Calculated properties

[HSE06 on r2SCAN geometries] 3C-SiC (space group F-43m) with 1.56% of the C atoms replaced by Pb (7.6×10²⁰ cm⁻³), neutral dopants in a periodic supercell, undoped r2SCAN lattice parameters, without SOC (remark: not checked against measurements): calculated Ē_IB − E_VBM of the lowest in-gap impurity band = 0.81 eV, calculated lower band edge of the lowest impurity band inside the band gap above the valence-band top = 0.72 eV, calculated lowest in-gap IB top above the VBM = 1.42 eV, occupation of the lowest dopant-induced band in the gap = 100 %, lead share of the lowest impurity-derived band in the band gap = 34 %, fraction on the neighbours of Pb of the lowest impurity band in the gap = 24 %
[HSE06 on r2SCAN geometries] InGaZnO4 (R3m) with P on 11.1% of the Zn sites (1.4×10²¹ cm⁻³), crystal with Ga and Zn in separate layers, periodic array of neutral dopants, at the undoped r2SCAN lattice, site symmetry m, no spin-orbit coupling (remark: not checked against measurements; the host is distorted throughout the cell; another form is close in energy, and other methods may prefer it; the valence band edge is ill-defined): calculated Ē_IB − E_VBM of the lowest in-gap impurity band = 0.20 eV, calculated lower band edge of the lowest impurity band inside the band gap above the valence-band top = 0.15 eV, calculated lowest in-gap IB top above the VBM = 0.25 eV, occupation of the lowest dopant-induced band in the gap = 100 %, phosphorus share of the lowest impurity-derived band in the band gap = 0.0 %, fraction on the neighbours of P of the lowest impurity band in the gap = 29 %
[TASK on r2SCAN+rVV10 geometries] 2H-WS2 (P63/mmc) with Ru on 4.17% of the W sites (7.7×10²⁰ cm⁻³), bulk layered crystal, periodic array of neutral dopants, at the undoped r2SCAN+rVV10 lattice, site symmetry mm2, no spin-orbit coupling (remark: not checked against measurements; another form is close in energy, and other methods may prefer it; the valence band edge is ill-defined): calculated Ē_IB − E_VBM of the lowest in-gap impurity band = 0.32 eV, calculated lower band edge of the lowest impurity band inside the band gap above the valence-band top = 0.24 eV, calculated lowest in-gap IB top above the VBM = 0.38 eV, occupation of the lowest dopant-induced band in the gap = 100 %, ruthenium share of the lowest impurity-derived band in the band gap = 23 %, fraction on the neighbours of Ru of the lowest impurity band in the gap = 13 %